Simulation summary

YTl2InCl6 (R3) was studied in rev-vdW-DF2 (remark: doubtful: it relaxed to a cell whose proportions differ from the given one's by over 8%), where its enthalpy of formation equals -1.65 eV/atom.
Within DFT (r2SCAN), tetragonal Co2IrSi3 (P4/mmm, no. 123) is found to have an enthalpy of formation of -0.27 eV/atom.
Ta4NbTiC3 (P3m1) was studied in MACE-MPA-0 (machine-learned potential), where its enthalpy of formation equals -0.62 eV/atom.
orthorhombic AgPdY2 (Amm2, no. 38) was studied in BLYP (remark: doubtful: it includes the strain energy of another functional's geometry), where its enthalpy of formation equals -0.69 eV/atom.
Within SevenNet-0 (machine-learned potential), tetragonal Hf2NTiV (P4/mmm, no. 123) is found to have an enthalpy of formation of -0.71 eV/atom.
Within DFT (r2SCAN), rhombohedral lanthanum(III) selenide (R-3c, no. 167) is found to have an enthalpy of formation of -2.28 eV/atom. In experiments on La2Se3 (I-43d), the formation enthalpy is -933.5 kJ/mol.
FrRb3I4 (Cmmm) was studied in DFT (r2SCAN), where its enthalpy of formation equals -1.84 eV/atom.
Within DFT (r2SCAN), RbBaAs (F-43m) is found to have an enthalpy of formation of -0.91 eV/atom.